When InAl2N3 (No. 156) is calculated with r2SCAN, the atomic volume is 12.1 A^3/atom.